First-principles data

InBPAs in Pmm2, orthorhombic
functional: SCAN
remark: doubtful: it includes the strain energy of another functional's geometry
E_f: 0.06 eV atom⁻¹